Computed values

Calculations on a neutral missing F atom (site 1 of 6) in NaCuZr2F11 (space group P-1, #2) (30 atoms/cell) with r2SCAN (remark: doubtful) yield a net spin moment of the cell of 0.377 μB and a largest spin moment on one atom of 0.594 μB.